Calculated properties

* O-covered TiN(111) (1 ML O in the sites the next N layer would occupy), 1/3 of the O carrying H, reaction O-H* + Ru(tmm)(CO)3 → O-Ru(CO)3(tmm·H)* (Ru(tmm)(CO)3 = tricarbonyl(trimethylenemethane)ruthenium) at a full inhibitor layer of 3-hexyne (bound by hexyne + H* → C6H11*; 3.1 per nm²), 1.62 nm² slab cell, gas phase at 10 Pa: transition-state theory on rev-vdW-DF2//r2SCAN+rVV10 (remark: not checked against measurements; a structure isn't fully relaxed; from a constrained structure, not a true saddle; other bonds change too; with estimated vibrations) Arrhenius activation energy referenced to the adsorbed state at 250 °C 3.47 eV, lg(k/s⁻¹) for the reaction starting from the adsorbed state, 250 °C -20.1, log10 of the reaction probability at 250 °C -35.4